DFT results

Task: estimate the PBEsol result for monoclinic Al6Zn4AgMg (C2/m).
Answer: D(E) averaged from about 0.4 eV below to about 0.4 eV above E_F 0.320 states/eV per atom, polycrystalline shear modulus in the Voigt-Reuss-Hill approximation 18.83 GPa, E_VRH 52.45 GPa, maximum phonon frequency at Γ (simulation cell) 343.3 cm^-1, energy relative to the composition-weighted average of MgZn2Al3 and AgZn2Al3 in their Cmmm forms 0.471 meV/atom and ν (Hill average) 0.393

Task: estimate the PBEsol result for tetragonal GaNiSrGe2 (I4mm).
Answer: second-order elastic constant C33 142.6 GPa, second-order elastic constant C44 42.70 GPa, free-carrier plasma energy averaged over all directions 4.331 eV, in-plane Drude plasma frequency 4.129 eV, Drude ħω_p (c-axis component) 4.709 eV and direction-averaged ρλ 18.67 10⁻¹⁶ Ω m²

Q: What does r2SCAN give for orthorhombic SnPdAg (Amm2)?
A: The computed energy band gap is 0.00 eV.

Task: estimate the HSE12s result for LaNi2Al3 (P6/mmm).
Answer: computed energy band gap 0.00 eV

Q: What does SevenNet-l3i5+D3(BJ) (machine-learned potential) give for monoclinic Zn7Se4S2Te (Cm) (+1.8% shear strain between [001] and [010])?
A: The E(ε) − E(0) is 0.722 meV/atom and the shear stress is 0.570 GPa.

Q: What does HSE06 give for rhombohedral WMnF6 (R-3)?
A: The largest atomic spin magnetic moment is 4.476 μ_B.

Q: What does BEEF-vdW give for trigonal CoMg2O3 (P-3m1)?
A: The D(E) averaged from about 0.4 eV below to about 0.4 eV above E_F is 0.359 states/eV per atom, the spin polarization P close to the Fermi level is -99.46 % and the largest atomic spin magnetic moment is 2.568 μ_B.

Q: What does r2SCAN give for Ca2AuBi (Fm-3m) (-2.25% biaxial strain in the (001) plane, other dimensions held)?
A: The lowest zone-center optical phonon frequency (negative if imaginary) is 39.22 cm^-1.